First-principles data

crystal & symmetry & system & method & remark & result \\
\hline
wurtzite GaN & P63mc & Be on Ga's site next to a vacancy of Ga, net spin 1 μB at charge +1 and 0 μB at charge 0, in a metastable form at charge 0 & HSE & the same atoms are lower as another defect & ε(+/0) − E_v 1.71 eV; E_c − ε(+/0) 1.50 eV \\
germanium & - & carbon-phosphorus pair (C_Ge–P_Ge), net spin moment: 0 μB for charge +1, 1 μB for charge 0 & DD-r2SCAN & the pair isn't bound at some charges & ε(+/0) − E_v 0.27 eV; E_c − ε(+/0) 0.43 eV \\
m-hafnium oxide & - & sulfur-hydrogen pair (S_O–H_i), 3-coordinate O site, mean O–Hf bond length 2.08 Å, spin-only moments 0 μB (charge +1) and 1 μB (charge 0) & DD-r2SCAN & one charge is never the lowest (negative U) & ε(+/0) − E_v 5.89 eV; E_c − ε(+/0) 0.69 eV \\
alpha-alumina & No. 167 & lanthanum on the aluminum site (La_Al), net spin moment: 1 μB for charge +1, 0 μB for charge 0 & HSE & - & ε(+/0) − E_v 0.79 eV; E_c − ε(+/0) 7.33 eV \\
an extra W atom in hydrogenated amorphous silicon, with 10% H & - & mean over cells' lowest sites & HSE06 on r2SCAN geometries & not checked against measurements; a learned potential made the glass; charge or spin leaves the guest in some cells; an electronic state is unsure & ε(2+/+) − E_v 0.18 eV \\
diamond cubic Si & Fd-3m & Se on Si's site next to Zn on Si's site, in its lowest form at each charge & DD-r2SCAN & - & ε(+/0) − E_v 0.03 eV; rate of change with pressure of E_T − E_V for the (+1/0) level -6 meV/GPa; d(E_C − E_T)/dp, +1/0 level -11 meV/GPa \\
ordered AlSb0.75As0.25 & No. 215 & carbon on the arsenic site (C_As), ordered alloy & HSE & spin-orbit coupling matters here, and is left out; may be too deep; not checked against measurements & ε(0/−) − E_v 0.14 eV; E_c − ε(0/−) 1.28 eV \\
low quartz (silica) & - & germanium-sodium pair (Ge_Si–Na_i), total magnetization (μB): 0 for q = +1, 1 for q = 0, metastable minimum for q = +1 & r²SCAN & one charge is never the lowest (negative U); this method missed its lab check & ε(+/0) − E_v 4.69 eV; E_c − ε(+/0) 1.91 eV \\
rhombohedral bismuth telluride & No. 166 & palladium on the bismuth site (Pd_Bi) & r2SCAN+rVV10 with HSE06 band edges & spin-orbit coupling matters here, and is left out; less sure for a partly filled d or f shell; this method missed its lab check & ε(0/−) − E_v 0.51 eV; E_c − ε(0/−) 0.33 eV \\
gallium arsenide & - & beryllium-vacancy pair (Be_Ga–Va_As), total magnetization (μB): 0 for q = 0, 1 for q = -1, metastable minimum for q = 0 & HISS & one charge is never the lowest (negative U); this method missed its lab check & ε(0/−) − E_v 1.35 eV; E_c − ε(0/−) 0.37 eV \\
ZrSiO4 & I41/amd & vacancy of Si, net spin 1 μB at charge -3 and 0 μB at charge -4 & HSE & one charge is never the lowest (negative U) & ε(3−/4−) − E_v 2.78 eV; E_c − ε(3−/4−) 3.68 eV \\
ordered Ga0.75Al0.25P & No. 215 & carbon on the gallium site (C_Ga), ordered alloy & G0W0 from r2SCAN + r2SCAN relaxation energies & a charge may not be stable; not converged with the cell's size; not checked against measurements & ε(+/0) − E_v 1.60 eV; ε(0/−) − E_v 1.62 eV \\
added Ru atom in a-CaMgSi2O6 & - & most stable site in each amorphous cell, cell-averaged & PBEsol on r2SCAN geometries & not checked against measurements; a learned potential made the glass & ε(4+/3+) − E_v 0.44 eV; ε(3+/2+) − E_v 1.18 eV; ε(2+/0) − E_v 2.50 eV; ε(0/−) − E_v 2.72 eV \\
4H-SiC & P63mc & Ga on Si's site next to Si on C's site, in its lowest form at each charge & HSE & the pair may not be bound; not checked against measurements & ε(0/−) − E_v 1.49 eV; rate of change with pressure of E_T − E_V for the (0/-1) level 8 meV/GPa; d(E_C − E_T)/dp, 0/-1 level -6 meV/GPa \\
rock-salt lead selenide & No. 225 & interstitial zinc (Zn_i) & HSE06 + a hydrogenic model with r2SCAN's band mass & a lower state may be missing; spin-orbit coupling matters here, and is left out; this method missed its lab check & ε(2+/+) − E_v 0.72 eV; E_c − ε(2+/+) 0.00 eV; ε(+/0) − E_v 0.72 eV; E_c − ε(+/0) 0.00 eV \\
wurtzite beryllium oxide & - & beryllium divacancy (Va_Be–Va_Be), charge-state-specific ground-state geometry & HSE & the spin is unsure; not checked against measurements & ε(0/−) − E_v 1.82 eV; rate of change with pressure of E_T − E_V for the (0/-1) level 2 meV/GPa; d(E_C − E_T)/dp, 0/-1 level 48 meV/GPa \\